Relaxed structures from a DFT study of these cases, among others:
- a bilayer of HfSSe (Se-Hf-S from the bottom) on ZrS2 in AbC AbC stacking; sites lettered from the bottom, anions in capitals, strained to a common lattice
- a bilayer of HfSSe (Se-Hf-S from the bottom) on ZrS2 in AbC BcA stacking; sites lettered from the bottom, anions in capitals, strained to a common lattice
- a bilayer of HfSSe (Se-Hf-S from the bottom) on ZrS2 midway between AbC AbC and AbC BcA stacking; sites lettered from the bottom, anions in capitals, strained to a common lattice
- a bilayer of HfSSe (Se-Hf-S from the bottom) on ZrS2 in AbC CaB stacking; sites lettered from the bottom, anions in capitals, strained to a common lattice
- a bilayer of HfSSe (Se-Hf-S from the bottom) on ZrS2 sliding from AbC AbC to AbC BcA stacking; sites lettered from the bottom, anions in capitals, strained to a common lattice
- a bilayer of HfSSe (Se-Hf-S from the bottom) on ZrS2 with its upper layer shifted 1/6 of the cell's long diagonal from AbC CaB stacking; sites lettered from the bottom, anions in capitals, strained to a common lattice
- a bilayer of HfSSe (Se-Hf-S from the bottom) on ZrS2 with its upper layer shifted 5/12 of the cell's long diagonal from AbC CaB stacking; sites lettered from the bottom, anions in capitals, strained to a common lattice
- a bilayer of HfSSe (Se-Hf-S from the bottom) on ZrS2 with its upper layer shifted 7/12 of the cell's long diagonal from AbC CaB stacking; sites lettered from the bottom, anions in capitals, strained to a common lattice

They can include metastable forms, forms that only their symmetry keeps from distorting, and reference structures, such as a clean host or a free molecule. Many lattices were held, and may come from another functional.

A free-standing sheet (1 Hf, 3 S, 1 Se and 1 Zr atoms), relaxed in r2SCAN+rVV10:
6
Lattice="3.1885 -1.8409 0 3.1885 1.8409 0 0 0 24" pbc="T T F"
S 0 0 7.237
Zr 2.126 0 8.677
S 4.251 0 10.116
Se 4.251 0 13.765
Hf 0 0 15.374
S 2.126 0 16.763

A free-standing sheet (1 Hf, 3 S, 1 Se and 1 Zr atoms), relaxed in r2SCAN+rVV10 with the layers' lateral shift held:
6
Lattice="3.1885 -1.8409 0 3.1885 1.8409 0 0 0 24" pbc="T T F"
S 0.001 0 7.357
Zr 2.129 0 8.797
S 4.248 0 10.237
Se 5.318 0 13.645
Hf 1.06 0 15.254
S 3.187 0 16.643

A free-standing sheet (1 Hf, 3 S, 1 Se and 1 Zr atoms), relaxed in r2SCAN+rVV10:
6
Lattice="3.1885 -1.8409 0 3.1885 1.8409 0 0 0 24" pbc="T T F"
S 0 0 7.529
Zr 2.126 0 8.969
S 4.251 0 10.411
Se 0 0 13.472
Hf 2.126 0 15.081
S 4.251 0 16.47

A free-standing sheet (1 Hf, 3 S, 1 Se and 1 Zr atoms), relaxed in r2SCAN+rVV10 with the layers' lateral shift held:
6
Lattice="3.1885 -1.8409 0 3.1885 1.8409 0 0 0 24" pbc="T T F"
S 6.376 0 7.494
Zr 2.125 0 8.934
S 4.253 0 10.375
Se 0.529 0 13.507
Hf 2.658 0 15.116
S 4.784 0 16.506

A free-standing sheet (1 Hf, 3 S, 1 Se and 1 Zr atoms), relaxed in r2SCAN+rVV10 with the layers' lateral shift held:
6
Lattice="3.1885 -1.8409 0 3.1885 1.8409 0 0 0 24" pbc="T T F"
S 6.376 0 7.451
Zr 2.126 0 8.891
S 4.252 0 10.331
Se 1.062 0 13.551
Hf 3.189 0 15.16
S 5.315 0 16.549

A free-standing sheet (1 Hf, 3 S, 1 Se and 1 Zr atoms), relaxed in r2SCAN+rVV10 with the layers' lateral shift held:
6
Lattice="3.1885 -1.8409 0 3.1885 1.8409 0 0 0 24" pbc="T T F"
S 0 0 7.447
Zr 2.127 0 8.887
S 4.25 0 10.327
Se 1.595 0 13.554
Hf 3.72 0 15.164
S 5.845 0 16.553

A free-standing sheet (1 Hf, 3 S, 1 Se and 1 Zr atoms), relaxed in r2SCAN+rVV10:
6
Lattice="3.1885 -1.8409 0 3.1885 1.8409 0 0 0 24" pbc="T T F"
S 0 0 7.459
Zr 2.126 0 8.899
S 4.251 0 10.339
Se 2.126 0 13.542
Hf 4.251 0 15.152
S 0 0 16.541

A free-standing sheet (1 Hf, 3 S, 1 Se and 1 Zr atoms), relaxed in r2SCAN+rVV10 with the layers' lateral shift held:
6
Lattice="3.1885 -1.8409 0 3.1885 1.8409 0 0 0 24" pbc="T T F"
S 0 0 7.342
Zr 2.122 0 8.782
S 4.255 0 10.222
Se 3.185 0 13.659
Hf 5.316 0 15.268
S 1.064 0 16.658

A free-standing sheet (1 Hf, 3 S, 1 Se and 1 Zr atoms), relaxed in rev-vdW-DF2:
6
Lattice="3.1756 -1.8334 0 3.1756 1.8334 0 0 0 24" pbc="T T F"
S 0 0 7.256
Zr 2.117 0 8.709
S 4.234 0 10.162
Se 4.234 0 13.705
Hf 0 0 15.34
S 2.117 0 16.745

A free-standing sheet (1 Hf, 3 S, 1 Se and 1 Zr atoms), relaxed in rev-vdW-DF2 with the layers' lateral shift held:
6
Lattice="3.1756 -1.8334 0 3.1756 1.8334 0 0 0 24" pbc="T T F"
S 0 0 7.374
Zr 2.121 0 8.827
S 4.23 0 10.281
Se 5.297 0 13.587
Hf 1.055 0 15.222
S 3.174 0 16.627

A free-standing sheet (1 Hf, 3 S, 1 Se and 1 Zr atoms), relaxed in rev-vdW-DF2:
6
Lattice="3.1756 -1.8334 0 3.1756 1.8334 0 0 0 24" pbc="T T F"
S 0 0 7.542
Zr 2.117 0 8.995
S 4.234 0 10.452
Se 0 0 13.417
Hf 2.117 0 15.053
S 4.234 0 16.458

A free-standing sheet (1 Hf, 3 S, 1 Se and 1 Zr atoms), relaxed in rev-vdW-DF2 with the layers' lateral shift held:
6
Lattice="3.1756 -1.8334 0 3.1756 1.8334 0 0 0 24" pbc="T T F"
S 6.35 0 7.506
Zr 2.117 0 8.959
S 4.236 0 10.415
Se 0.527 0 13.453
Hf 2.648 0 15.09
S 4.764 0 16.494

A free-standing sheet (1 Hf, 3 S, 1 Se and 1 Zr atoms), relaxed in rev-vdW-DF2 with the layers' lateral shift held:
6
Lattice="3.1756 -1.8334 0 3.1756 1.8334 0 0 0 24" pbc="T T F"
S 6.35 0 7.46
Zr 2.118 0 8.913
S 4.235 0 10.368
Se 1.057 0 13.5
Hf 3.176 0 15.136
S 5.293 0 16.541

A free-standing sheet (1 Hf, 3 S, 1 Se and 1 Zr atoms), relaxed in rev-vdW-DF2 with the layers' lateral shift held:
6
Lattice="3.1756 -1.8334 0 3.1756 1.8334 0 0 0 24" pbc="T T F"
S -0.001 0 7.451
Zr 2.119 0 8.904
S 4.233 0 10.359
Se 1.588 0 13.509
Hf 3.705 0 15.146
S 5.822 0 16.549

A free-standing sheet (1 Hf, 3 S, 1 Se and 1 Zr atoms), relaxed in rev-vdW-DF2:
6
Lattice="3.1756 -1.8334 0 3.1756 1.8334 0 0 0 24" pbc="T T F"
S 0 0 7.463
Zr 2.117 0 8.916
S 4.234 0 10.371
Se 2.117 0 13.497
Hf 4.234 0 15.134
S 0 0 16.538

A free-standing sheet (1 Hf, 3 S, 1 Se and 1 Zr atoms), relaxed in rev-vdW-DF2 with the layers' lateral shift held:
6
Lattice="3.1756 -1.8334 0 3.1756 1.8334 0 0 0 24" pbc="T T F"
S 0 0 7.353
Zr 2.113 0 8.806
S 4.238 0 10.26
Se 3.172 0 13.607
Hf 5.295 0 15.243
S 1.059 0 16.647

A free-standing sheet (1 Hf, 3 S, 1 Se and 1 Zr atoms), relaxed in optB86b-vdW:
6
Lattice="3.1713 -1.8309 0 3.1713 1.8309 0 0 0 24" pbc="T T F"
S 0 0 7.25
Zr 2.114 0 8.706
S 4.228 0 10.161
Se 4.228 0 13.706
Hf 0 0 15.343
S 2.114 0 16.75

A free-standing sheet (1 Hf, 3 S, 1 Se and 1 Zr atoms), relaxed in optB86b-vdW with the layers' lateral shift held:
6
Lattice="3.1713 -1.8309 0 3.1713 1.8309 0 0 0 24" pbc="T T F"
S 0.001 0 7.367
Zr 2.118 0 8.822
S 4.224 0 10.278
Se 5.29 0 13.59
Hf 1.054 0 15.227
S 3.17 0 16.634

A free-standing sheet (1 Hf, 3 S, 1 Se and 1 Zr atoms), relaxed in optB86b-vdW:
6
Lattice="3.1713 -1.8309 0 3.1713 1.8309 0 0 0 24" pbc="T T F"
S 0 0 7.535
Zr 2.114 0 8.99
S 4.228 0 10.449
Se 0 0 13.42
Hf 2.114 0 15.058
S 4.228 0 16.465

A free-standing sheet (1 Hf, 3 S, 1 Se and 1 Zr atoms), relaxed in optB86b-vdW with the layers' lateral shift held:
6
Lattice="3.1713 -1.8309 0 3.1713 1.8309 0 0 0 24" pbc="T T F"
S 6.341 0 7.498
Zr 2.114 0 8.954
S 4.23 0 10.411
Se 0.526 0 13.457
Hf 2.644 0 15.095
S 4.758 0 16.502

A free-standing sheet (1 Hf, 3 S, 1 Se and 1 Zr atoms), relaxed in optB86b-vdW with the layers' lateral shift held:
6
Lattice="3.1713 -1.8309 0 3.1713 1.8309 0 0 0 24" pbc="T T F"
S 6.341 0 7.452
Zr 2.115 0 8.908
S 4.229 0 10.365
Se 1.056 0 13.503
Hf 3.172 0 15.141
S 5.286 0 16.548

A free-standing sheet (1 Hf, 3 S, 1 Se and 1 Zr atoms), relaxed in optB86b-vdW with the layers' lateral shift held:
6
Lattice="3.1713 -1.8309 0 3.1713 1.8309 0 0 0 24" pbc="T T F"
S 0 0 7.444
Zr 2.116 0 8.899
S 4.227 0 10.356
Se 1.586 0 13.512
Hf 3.7 0 15.15
S 5.814 0 16.556

A free-standing sheet (1 Hf, 3 S, 1 Se and 1 Zr atoms), relaxed in optB86b-vdW:
6
Lattice="3.1713 -1.8309 0 3.1713 1.8309 0 0 0 24" pbc="T T F"
S 0 0 7.456
Zr 2.114 0 8.911
S 4.228 0 10.368
Se 2.114 0 13.5
Hf 4.228 0 15.139
S 0 0 16.545

A free-standing sheet (1 Hf, 3 S, 1 Se and 1 Zr atoms), relaxed in optB86b-vdW with the layers' lateral shift held:
6
Lattice="3.1713 -1.8309 0 3.1713 1.8309 0 0 0 24" pbc="T T F"
S 0 0 7.347
Zr 2.11 0 8.803
S 4.232 0 10.259
Se 3.168 0 13.609
Hf 5.288 0 15.247
S 1.058 0 16.653

A free-standing sheet (1 Hf, 3 S, 1 Se and 1 Zr atoms), relaxed in LDA:
6
Lattice="3.1286 -1.8063 0 3.1286 1.8063 0 0 0 24" pbc="T T F"
S 0 0 7.344
Zr 2.086 0 8.786
S 4.172 0 10.23
Se 4.172 0 13.645
Hf 0 0 15.265
S 2.086 0 16.657

A free-standing sheet (1 Hf, 3 S, 1 Se and 1 Zr atoms), relaxed in LDA with the layers' lateral shift held:
6
Lattice="3.1286 -1.8063 0 3.1286 1.8063 0 0 0 24" pbc="T T F"
S 0 0 7.463
Zr 2.088 0 8.905
S 4.169 0 10.35
Se 5.217 0 13.524
Hf 1.041 0 15.145
S 3.128 0 16.537

A free-standing sheet (1 Hf, 3 S, 1 Se and 1 Zr atoms), relaxed in LDA:
6
Lattice="3.1286 -1.8063 0 3.1286 1.8063 0 0 0 24" pbc="T T F"
S 0 0 7.646
Zr 2.086 0 9.087
S 4.172 0 10.538
Se 0 0 13.339
Hf 2.086 0 14.962
S 4.172 0 16.354

A free-standing sheet (1 Hf, 3 S, 1 Se and 1 Zr atoms), relaxed in LDA with the layers' lateral shift held:
6
Lattice="3.1286 -1.8063 0 3.1286 1.8063 0 0 0 24" pbc="T T F"
S 6.256 0 7.607
Zr 2.086 0 9.049
S 4.173 0 10.498
Se 0.519 0 13.378
Hf 2.608 0 15.001
S 4.694 0 16.392

A free-standing sheet (1 Hf, 3 S, 1 Se and 1 Zr atoms), relaxed in LDA with the layers' lateral shift held:
6
Lattice="3.1286 -1.8063 0 3.1286 1.8063 0 0 0 24" pbc="T T F"
S 6.256 0 7.553
Zr 2.087 0 8.994
S 4.172 0 10.441
Se 1.041 0 13.434
Hf 3.13 0 15.056
S 5.215 0 16.447

A free-standing sheet (1 Hf, 3 S, 1 Se and 1 Zr atoms), relaxed in LDA with the layers' lateral shift held:
6
Lattice="3.1286 -1.8063 0 3.1286 1.8063 0 0 0 24" pbc="T T F"
S 6.256 0 7.536
Zr 2.088 0 8.977
S 4.171 0 10.424
Se 1.564 0 13.451
Hf 3.65 0 15.074
S 5.736 0 16.464

A free-standing sheet (1 Hf, 3 S, 1 Se and 1 Zr atoms), relaxed in LDA:
6
Lattice="3.1286 -1.8063 0 3.1286 1.8063 0 0 0 24" pbc="T T F"
S 0 0 7.544
Zr 2.086 0 8.985
S 4.172 0 10.431
Se 2.086 0 13.443
Hf 4.172 0 15.066
S 0 0 16.457

A free-standing sheet (1 Hf, 3 S, 1 Se and 1 Zr atoms), relaxed in LDA with the layers' lateral shift held:
6
Lattice="3.1286 -1.8063 0 3.1286 1.8063 0 0 0 24" pbc="T T F"
S 0.001 0 7.438
Zr 2.082 0 8.881
S 4.174 0 10.325
Se 3.127 0 13.549
Hf 5.216 0 15.17
S 1.043 0 16.562

A free-standing sheet (1 Hf, 3 S, 1 Se and 1 Zr atoms), relaxed in r2SCAN+rVV10 with the layers' lateral shift held:
6
Lattice="3.1885 -1.8409 0 3.1885 1.8409 0 0 0 24" pbc="T T F"
S 3.188 1.839 7.411
Zr 2.126 -0.002 8.851
S 4.251 0.004 10.291
Se 1.062 0.457 13.59
Hf 3.189 0.462 15.199
S 5.314 0.462 16.589
